Simulation summary

| crystal | case | theory | remark | result |
|---|---|---|---|---|
| amorphous indium gallium zinc oxide with an atomic ratio of In:Ga:Zn = 2:2:1 | O atom (of a hydroxyl; neighbours In at 2.09 Å (which has 5 O), In at 2.28 Å (6 O); H at 0.977 Å; 0.98 Å from the defect) at interstitial H (charge +1; as a hydroxyl; nearest metals In at 2.4 Å, In at 2.6 Å, Ga at 2.7 Å, In at 3.1 Å and In at 3.3 Å), broadened by 1 eV, energy scale aligned to the experimental peak of ZnO | LAK with a full core hole on r2SCAN geometries | not checked against measurements; a learned potential made the glass; includes a lasting rearrangement of the glass | peak cross-section of the O K-edge absorption (1st of 3 peaks) 0.89 Mb; peak cross-section of the O K-edge absorption (2nd of 3 peaks) 0.98 Mb; peak cross-section of the O K-edge absorption (3rd of 3 peaks) 0.48 Mb |
| amorphous oxide of In and Ga in the atomic ratio 1:5 | O atom (neighbours Ga at 1.85 Å (which has 4 O), Ga at 1.88 Å (4 O), Ga at 1.97 Å (4 O); 2.48 Å from the defect) at an O vacancy (charge +2; the missing O was bonded to 4 Ga; nearest metals Ga at 2.1 Å, Ga at 2.3 Å, Ga at 2.4 Å, Ga at 2.7 Å and Ga at 3.1 Å), broadened by 1 eV, energy scale aligned to the experimental peak of ZnO | r2SCAN with a full core hole | not checked against measurements; a learned potential made the glass; includes a lasting rearrangement of the glass | peak cross-section of the O K-edge absorption (1st of 4 peaks) 1.11 Mb; peak cross-section of the O K-edge absorption (2nd of 4 peaks) 1.13 Mb; peak cross-section of the O K-edge absorption (3rd of 4 peaks) 0.56 Mb; peak cross-section of the O K-edge absorption (4th of 4 peaks) 0.38 Mb |
| amorphous Ga-Zn oxide (Ga:Zn = 5:1) | O atom (of a hydroxyl; neighbours Ga at 1.87 Å (which has 4 O), Ga at 1.91 Å (4 O); H at 1.009 Å; 1.01 Å from the defect) at interstitial H (charge +1; as a hydroxyl; nearest metals Ga at 2.4 Å, Ga at 2.5 Å, Ga at 2.5 Å, Zn at 3.0 Å and Ga at 3.1 Å), 1 eV broadening, energy scale calibrated to ZnO's measured peak | r2SCAN with a full core hole | not checked against measurements; a learned potential made the glass | peak cross-section of the O K-edge absorption (1st of 2 peaks) 1.26 Mb; peak cross-section of the O K-edge absorption (2nd of 2 peaks) 1.70 Mb |
| amorphous phase of InGaZnO4 (3 K/ps quench) | O atom (neighbours Ga at 1.85 Å (which has 4 O), Zn at 1.90 Å (4 O), Zn at 2.07 Å (5 O)), non-defective cell, melt-quench realization 5, spectrum broadened by 1 eV, photon energies calibrated using the experimental ZnO peak | r2SCAN with half a core hole | not checked against measurements; a learned potential made the glass | peak cross-section of the O K-edge absorption (1st of 3 peaks) 1.64 Mb; peak cross-section of the O K-edge absorption (2nd of 3 peaks) 0.69 Mb; peak cross-section of the O K-edge absorption (3rd of 3 peaks) 0.52 Mb |
| amorphous indium gallium zinc oxide with an atomic ratio of In:Ga:Zn = 2:3:1 | O atom (neighbours Ga at 1.82 Å (which has 3 O), Zn at 1.97 Å (4 O), In at 2.26 Å (6 O); 1.74 Å from the defect) at an O vacancy (charge 0; the missing O was bonded to 1 In, 1 Ga and 1 Zn; nearest metals Ga at 1.4 Å, Zn at 2.0 Å, In at 2.0 Å, In at 3.3 Å and Zn at 3.4 Å), broadened by 1 eV, energy scale aligned to the experimental peak of ZnO | LAK with a full core hole on r2SCAN geometries | not checked against measurements; a learned potential made the glass | peak cross-section of the O K-edge absorption (1st of 4 peaks) 0.97 Mb; peak cross-section of the O K-edge absorption (2nd of 4 peaks) 0.77 Mb; peak cross-section of the O K-edge absorption (3rd of 4 peaks) 0.57 Mb; peak cross-section of the O K-edge absorption (4th of 4 peaks) 0.56 Mb |
| amorphous oxide of Ga and Zn in the atomic ratio 2:1 | O atom (neighbours Ga at 1.81 Å (which has 4 O), Ga at 1.83 Å (4 O), Zn at 2.04 Å (5 O)), non-defective cell, melt-quench realization 7, spectrum broadened by 1 eV, photon energies calibrated using the experimental ZnO peak | r2SCAN with half a core hole | not checked against measurements; a learned potential made the glass | peak cross-section of the O K-edge absorption (1st of 2 peaks) 1.15 Mb; peak cross-section of the O K-edge absorption (2nd of 2 peaks) 0.44 Mb |
| amorphous In-Ga-Zn oxide (In:Ga:Zn = 1:4:1) | O atom (neighbours Ga at 1.84 Å (which has 4 O), Ga at 1.86 Å (4 O), Ga at 2.05 Å (5 O), In at 2.50 Å (7 O)), defect-free, quenched sample 5, 1 eV broadening, energy scale calibrated to ZnO's measured peak | r2SCAN with half a core hole | not checked against measurements; a learned potential made the glass | peak cross-section of the O K-edge absorption (1st of 2 peaks) 1.71 Mb; peak cross-section of the O K-edge absorption (2nd of 2 peaks) 0.80 Mb |
| amorphous In-Zn oxide (In:Zn = 1:2) | O atom (neighbours Zn at 1.98 Å (which has 4 O), Zn at 2.00 Å (5 O), In at 2.21 Å (6 O), In at 2.36 Å (6 O)), defect-free, quenched sample 7, 1 eV broadening, energy scale calibrated to ZnO's measured peak | r2SCAN with a full core hole | not checked against measurements; a learned potential made the glass | peak cross-section of the O K-edge absorption (1st of 3 peaks) 0.83 Mb; peak cross-section of the O K-edge absorption (2nd of 3 peaks) 1.05 Mb; peak cross-section of the O K-edge absorption (3rd of 3 peaks) 0.35 Mb |
| amorphous indium gallium zinc oxide with an atomic ratio of In:Ga:Zn = 1:2:1 | O atom (neighbours Ga at 1.80 Å (which has 4 O), Ga at 1.89 Å (5 O), Ga at 1.97 Å (5 O)), non-defective cell, melt-quench realization 8, spectrum broadened by 1 eV, photon energies calibrated using the experimental ZnO peak | r2SCAN with half a core hole | not checked against measurements; a learned potential made the glass | peak cross-section of the O K-edge absorption (1st of 3 peaks) 1.05 Mb; peak cross-section of the O K-edge absorption (2nd of 3 peaks) 0.92 Mb; peak cross-section of the O K-edge absorption (3rd of 3 peaks) 0.64 Mb |
| amorphous indium gallium zinc oxide with an atomic ratio of In:Ga:Zn = 3:2:1 | O atom (neighbours Ga at 1.94 Å (which has 5 O), Ga at 2.08 Å (6 O), In at 2.14 Å (6 O), In at 2.29 Å (6 O)), non-defective cell, melt-quench realization 5, spectrum broadened by 1 eV, photon energies calibrated using the experimental ZnO peak | r2SCAN with a full core hole | not checked against measurements; a learned potential made the glass | peak cross-section of the O K-edge absorption (1st of 3 peaks) 1.09 Mb; peak cross-section of the O K-edge absorption (2nd of 3 peaks) 0.94 Mb; peak cross-section of the O K-edge absorption (3rd of 3 peaks) 1.01 Mb |
| amorphous oxide of Ga and Zn in the atomic ratio 1:2 | mean spectrum of 8 random O atoms, non-defective cell, melt-quench realization 5, spectrum broadened by 1 eV, photon energies calibrated using the experimental ZnO peak | r2SCAN with a full core hole | not checked against measurements; a learned potential made the glass | peak cross-section of the O K-edge absorption (the only peak) 1.15 Mb |